First-principles data

Formula  Symmetry  System  Functional  Remark  Log10 of the vacancies per host atom needed to trap half of the Ar (100 °C)  Log10 of the vacancies per host atom needed to trap half of the Ar (400 °C)  Log10 of the vacancies per host atom needed to trap half of the Ar (800 °C)
Si2 Zr1  Cmcm, No. 63  Ar at a vacancy trap on the Zr sublattice  RPBE on rescaled r2SCAN geometries  not checked against measurements  -45.3  -25.0  -15.6
Al1 Mo3  Pm-3n, No. 223  Ar at a vacancy trap on the Al sublattice  PBEsol on rescaled r2SCAN geometries  not checked against measurements  -84.1  -47.3  -30.2